DFT (r2SCAN) run on La4ZnIn2 [R-3m] finished: ΔEf = -0.41 eV atom⁻¹
DFT (r2SCAN) run on Ni3Al2B2 [Cmmm] finished: free-carrier plasma energy without interband screening = 4.98 eV, lowest principal unscreened plasma frequency = 4.50 eV, ħω of the lowest plasmon = 21.23 eV, solar absorptance αs (opaque) = 47 %, luminous transmittance of a 10 nm thick film = 33 %, hyperbolic bandwidth = 0.00 eV